DFT results

Calculations on an O atom (in C3H6O2; bonded to H and C) of reacted EtCOOH (inserted into a surface Si-Si bond) on Si(100)-(2×1) with every dimer capped by one OH and one H, the OH groups aligned on one side of the row (adsorbate coverage of 0.85 per nm²) with r²SCAN+rVV10 (remark: other products may be lower) yield a bond length d(O-H) of 0.97 Å, a bond length d(O-C) of 1.44 Å and a height above the topmost non-hydrogen atom of the adsorbate-free surface of 0.2 Å.
With r²SCAN+rVV10, we obtain for a surface O atom (bonded to H and Al, and to Al of the adsorbate; accepting an H bond from O, donating an H bond to O; 0.4 Å above the adsorbate-free surface's top heavy atom) beside intact adsorbed AlMe on hydroxylated α-Al2O3(0001) surface with 15.3 bridging OH groups per nm² (adsorbate coverage of 0.73 per nm²) (remark: at best metastable, as a reacted form is lower; a bond of the surface opens) a bond length d(O-H) of 0.97 Å, a bond length d(O-Al) of 1.86 Å, an O–Al bond length to the adsorbate of 2.05 Å, a H-bond distance between its own H and the accepting O atom of 2.07 Å and a d(H···A) of the H-bond accepted from O of 2.29 Å.
With r²SCAN+rVV10, we obtain for a surface O atom (bonded to H and Hf, and to Hf of the adsorbate; 0.1 Å above the adsorbate-free surface's top heavy atom) beside the adsorbed product of the step O-HfCl3* + H2O → O-HfCl2(OH)* + HCl (earlier: HfCl4 binds at O-H and loses Cl as HCl) on surface-hydroxylated m-HfO2(-111) (2.3 OH_t and 2.3 OH_br per nm²) (adsorbate coverage of 0.76 per nm²) (remark: the product may have lower forms) a bond length d(O-H) of 0.96 Å, a bond length d(O-Hf) of 2.15 Å and an O–Hf bond length to the adsorbate of 2.06 Å.
With r²SCAN+rVV10, we obtain for an O atom (bonded to H and C) of intact adsorbed acetic acid on clean Cu(111) surface (adsorbate coverage of 1.14 per nm²) a bond length d(O-H) of 0.99 Å, a bond length d(O-C) of 1.32 Å and a height above the topmost non-hydrogen atom of the adsorbate-free surface of 3.0 Å.
Calculations on an O atom (in C4H11O2Si; bonded to H and Si; accepting an H bond from O, donating an H bond to O) of the adsorbed product of the step O-Si(nPr)(OMe)2* + H2O → O-Si(nPr)(OH)(OMe)* + MeOH (earlier: Si(nPr)(OMe)3 binds at O-H and loses OMe as MeOH) on (101) face of alpha-cristobalite SiO2 carrying 4.9 hydroxyls per square nanometre as single silanols (adsorbate coverage of 0.61 per nm²) with r²SCAN+rVV10 (remark: the product may have lower forms) yield a bond length d(O-H) of 0.97 Å, a bond length d(O-Si) of 1.64 Å, a d(H···A) of the H-bond accepted from O of 1.81 Å, a H-bond distance between its own H and the accepting O atom of 2.04 Å and a height above the topmost non-hydrogen atom of the adsorbate-free surface of 1.3 Å.
Calculations on a surface O atom (bonded to H and 3 In; 0.3 Å below the surface's top heavy atom; one of 3 alike) of hydroxylated bixbyite In2O3(111), with 3.4 bridging OH per nm² with r²SCAN+rVV10 yield a bond length d(O-H) of 0.96 Å, a smallest bonded O–In distance of 2.28 Å and a longest O–In bond length of 2.43 Å.
With r²SCAN+rVV10, we obtain for an O atom (bonded to H and C) of gaseous trifluoroacetic acid (CF3COOH) (isolated molecule) a bond length d(O-H) of 0.97 Å and a bond length d(O-C) of 1.34 Å.
Calculations on an O atom (bonded to H and C) of gaseous acetic acid (AcOH) (one molecule in free space) with r²SCAN+rVV10 yield a bond length d(O-H) of 0.97 Å and a bond length d(O-C) of 1.36 Å.
With r²SCAN+rVV10, we obtain for an O atom (bonded to H and C) of intact adsorbed EtCOOH on clean NiAl(110) surface (adsorbate coverage of 1.08 per nm²) a bond length d(O-H) of 1.01 Å, a bond length d(O-C) of 1.30 Å and a height above the topmost non-hydrogen atom of the adsorbate-free surface of 3.0 Å.
Calculations on an O atom (bonded to H, and to 3 Mo of the surface) of intact adsorbed OH on Mo(110), with half a layer of O in threefold hollows (2×1) (coverage 0.89 per nm²) with r²SCAN+rVV10 yield a bond length d(O-H) of 0.97 Å, a shortest adsorbate–surface O–Mo distance of 2.10 Å, a longest O–Mo bond length to the surface of 2.24 Å and a height above the topmost non-hydrogen atom of the adsorbate-free surface of 0.3 Å.
Calculations on an O atom (bonded to H and C, and to Ga of the surface; donating an H bond to O) of intact adsorbed hexafluoroacetylacetone (enol) on bare amorphous InGaZnO4 (coverage 0.86 per nm²) with r²SCAN+rVV10 (remark: one small patch, and a learned potential made the glass; at best metastable, as a reacted form is lower; a bond of the surface opens) yield a bond length d(O-H) of 1.08 Å, a bond length d(O-C) of 1.50 Å, an oxygen–gallium bond distance to the surface of 1.90 Å, a H-bond distance between its own H and the accepting O atom of 1.39 Å and a height above the topmost non-hydrogen atom of the adsorbate-free surface of -0.1 Å.
Calculations on an O atom (bonded to H and C, and to Ti of the surface; donating an H bond to N) of intact adsorbed EtOH on clean TiN(100) surface (adsorbate coverage of 0.86 per nm²) with r²SCAN+rVV10 yield a bond length d(O-H) of 0.97 Å, a bond length d(O-C) of 1.44 Å, an oxygen–titanium bond distance to the surface of 2.29 Å, a H-bond distance between its own H and the accepting N atom of 2.18 Å and a height above the topmost non-hydrogen atom of the adsorbate-free surface of 2.2 Å.
With DFT-HSE06, we obtain for a pair made of a H interstitial defect and an O interstitial defect in Ge (at the measured lattice, charge +1, C2 symmetry) a defect bond length d_O-H from a single-k-point calculation in the 64-site supercell of 0.972 Å.
Calculations on an O atom (in OH; bonded to H, and to Si of the surface; donating an H bond to N) of reacted H2O (split into OH (on Si) and H (on N)) on bare β-Si3N4(0001) (coverage 0.67 per nm²) with r²SCAN+rVV10 (remark: the surface is metastable, as it has a lower form; other products may be lower) yield a bond length d(O-H) of 0.98 Å, an oxygen–silicon bond distance to the surface of 1.60 Å, a H-bond distance between its own H and the accepting N atom of 1.89 Å and a height above the topmost non-hydrogen atom of the adsorbate-free surface of 1.1 Å.
Calculations on a surface O atom (bonded to H and Al, and to Hf of the adsorbate; donating an H bond to O; level with the adsorbate-free surface's top heavy atom) beside the adsorbed product of the step O-H* + Hf(NMe2)4 → O-Hf(NMe2)3* + HNMe2 on AlN(10-10), with one OH on each top Al and one H on each top N (coverage 1.08 per nm²) with r²SCAN+rVV10 (remark: the surface is metastable, as it has a lower form; the product may have lower forms) yield a bond length d(O-H) of 0.97 Å, a bond length d(O-Al) of 1.75 Å, an O–Hf bond length to the adsorbate of 2.36 Å and a H-bond distance between its own H and the accepting O atom of 1.97 Å.
With r²SCAN+rVV10, we obtain for a surface O atom (bonded to H and Zn, and to Zn of the adsorbate; 0.6 Å above the adsorbate-free surface's top heavy atom) beside the adsorbed product of the step O-ZnEt* + O3 → O-Zn(OOOEt)* (earlier: ZnEt2 binds at O-H and loses Et as C2H6) on hydroxyl-terminated wurtzite ZnO(0001) with bridging OH at a surface density of 5.6 nm⁻² (adsorbate coverage of 0.92 per nm²) (remark: the slab has an unscreened polarization field; the product may have lower forms) a bond length d(O-H) of 0.96 Å, a bond length d(O-Zn) of 2.00 Å and an O–Zn bond length to the adsorbate of 1.98 Å.